Calculated properties

Within RPBE + dilute-defect thermodynamics with r²SCAN vibrations, the point defect Pd$_{i}$ in PdSi [Pnma, orthorhombic] (in an open site, not as a dumbbell, lowest such form found) (remark: not checked against measurements) is found to have a log10 of the equilibrium defect site fraction (per lattice site) at 400 °C, on-stoichiometry of -11.6, a lg c$_d$ at thermal equilibrium, 400 °C, +0.2 at.% Pd off stoichiometry, c$_d$ per lattice site of -8.0 and a lg c$_d$ at thermal equilibrium, 400 °C, +0.2 at.% Si off stoichiometry, c$_d$ per lattice site of -14.3.